Calculations on a recoiling Sb atom in GaSb (F-43m) (bonded to 4 Ga, 144-atom cell at 0 K, kicked about 3° off [111], 68° from pointing at a bonded neighbour, on a line that passes 2.3 Å from the Ga atom 4.5 Å ahead, one trajectory after a recoil of 11.9 eV) with r2SCAN molecular dynamics yield a potential energy relative to the perfect crystal at 78.29 fs of 7.93 eV, a potential energy relative to the perfect crystal at 115.92 fs of 8.64 eV, a potential energy relative to the perfect crystal at 175.92 fs of 9.62 eV, a potential energy relative to the perfect crystal at 258.42 fs of 9.75 eV, a potential energy relative to the perfect crystal at 385.92 fs of 8.51 eV and a potential energy relative to the perfect crystal at 573.42 fs of 7.72 eV.

Calculations on vacancy-mediated migration of Ti in elemental silver (Fm-3m, #225) (occupying the Ag lattice site, associated with a missing Ag atom) with optB86b-vdW on r2SCAN geometries (remark: not checked against measurements) yield a migration energy for three-dimensional diffusion of 0.89 eV, a highest saddle-point energy for solute jumps, relative to the most stable solute–vacancy pair of 0.89 eV and a binding energy of the solute–vacancy pair (positive values mean binding) of 0.00 eV.

With r2SCAN-D4//ωB97X-D3(BJ), we obtain for the gas-phase protolysis SiCl(CH3)3 + CH3CH2OH → Si(CH3)3(OCH2CH3) + HCl (remark: the same calculation in ωB97M-V missed its lab check on activation energies) an activation enthalpy ΔH‡ at 298 K for the singlet pathway from isolated reactants of 86.1 kJ mol⁻¹.

With r2SCAN-D4//ωB97X-D3(BJ), we obtain for the gas-phase dissociative electron attachment e⁻ + NbF5(SMe2) → NbF4(SMe2) + F⁻ (remark: not checked against measurements) a thermodynamic threshold energy at 0 K of 2.33 eV.

With harmonic transition-state theory on r2SCAN+rVV10//rev-vdW-DF2, we obtain for the reaction SiH2Cl2* → SiH2Cl* + Cl* on Si-terminated MnP-type RhSi(011) (axes b < a < c) precovered with 4.4 CH2CHCH2 per nm² (A = 1.58 nm²) (remark: the same calculation in rev-vdW-DF2 missed its lab check on clean surfaces' barriers; the layer rearranges into a higher form than its reference, and a lower one may exist; the barrier may be too high, as the path starts above the reactants' lowest state) a log10(k<sub>rev</sub>/s⁻¹) at 300 °C, per site at unit coverages of -10.5.

With RPBE-D3//r2SCAN+rVV10, we obtain for trisilylamine adsorbed on chlorinated rutile TiO2(110), with 2.6 terminal Cl and 2.6 bridging Cl per nm² (coverage 0.87 per nm², reacted: split into Si2NH7 (unbound) and SiH2Cl (with Cl from the surface, on O), 1 Si-N and 1 Si-H bonds opened and 1 N-H bond formed) (remark: not checked against measurements; electrons probably enter the slab's conduction band, so it's sensitive to the cell and method; depends on the slab's thickness; other products may be lower) a reactive adsorption energy relative to the gas-phase molecule (negative = exothermic) of -1.99 eV.

Calculations on an In atom (neighbours O at 2.09, 2.15, 2.18, 2.23 and 2.55 Å; H at 1.82 Å; nearest metal Zn at 2.80 Å; 1.82 Å from the defect) at an O vacancy with one H 3.4 Å away (charge -1; as H on metal; the missing O was bonded to 3 In and 1 Zn; the metals nearest to the vacant site are Zn at 1.6 Å, In at 1.9 Å, In at 1.9 Å, In at 2.8 Å and In at 3.4 Å) in non-crystalline In-Zn oxide of metal composition In:Zn = 1:1 with LAK ΔSCF on r2SCAN geometries (remark: not checked against measurements; a learned potential made the glass; it may ionize in a larger cell; metals trap two of the electrons, and in HSE06 such forms are almost never as stable as charge +1; without the cell's charged background, about 0.2 eV higher per unit of positive charge) yield an E<sub>B</sub>(In 3d) − ⟨E<sub>B</sub>(In 3d, defect-free film)⟩ of -0.07 eV.

Calculations on a defect pair of a substitutional Be impurity at the Al site and a substitutional Zr impurity at the Al site (Be<sub>Al</sub>–Zr<sub>Al</sub>) in wurtzite aluminum nitride (charge +1, spin 1/2, about C1 symmetry, nucleus: N with 3 Al at 1.88 to 1.89 Å, with the most spin) with HSE06 hybrid DFT yield a net p-electron spin within the atom's projector augmented-wave sphere of 0.491 electrons.

With LDA on r2SCAN+rVV10 geometries, we obtain for a freestanding (001)-oriented ZrO<sub>2</sub> thin film 6 cation layers thick, cut from the ferroelectric orthorhombic Pca2_1 phase (polar axis along c, 1×2 supercell (53 Å²) with 2 OH⁻ adsorbed on the positive surface and 2 H⁺ on the negative surface, 1 Be substituting for Zr and 1 oxygen vacancy, dopants in the outermost cation layer of the negative polar surface) (remark: the same calculation in r2SCAN+rVV10 missed its lab check; includes a rearrangement of a face with the dopants in the middle) a segregation energy of Be from the film's middle, negative if favorable of -1.388 eV per Be.

Calculations on (001)-oriented polar orthorhombic ZrO<sub>2</sub> (space group Pca2_1) between short-circuited (110)-oriented tungsten electrodes (t = 8 cation planes, W (bcc) strained to film, abrupt, single-domain, P relative to Fm-3m fluorite) with LDA on r2SCAN+rVV10 geometries (remark: not checked against measurements) yield an out-of-plane electric field in the film (negative when opposite to the polarization) of 1.8 MV/cm.

Calculations on Pt at an interstitial site (Pt<sub>i</sub>) in 4H-silicon carbide (4H polytype, charge 0, atom: Si with 3 C at 1.79 to 2.05 Å and 1 Pt at 2.13 Å, 2.1 Å from the defect) with PBEsol ΔSCF on r2SCAN geometries (remark: such values missed their lab check; the frozen core may make Si's shifts 10 to 20% too large) yield a Si 2p binding energy shift with respect to the corresponding site in the pristine bulk of -0.21 eV and a Si 2p XPS chemical shift vs. the mean of all silicon sites in the defect-free crystal of -0.23 eV.

Calculations on layered hexagonal (held flat) AlN with Y on 8.33% of the cation sites (clamped to the wurtzite phase's (0001) plane at +1% biaxial strain, one quasi-random Al44Y4N48 cell) with r2SCAN meta-GGA (remark: not checked against measurements) yield an energy relative to the wurtzite film of 342.5 meV per formula unit.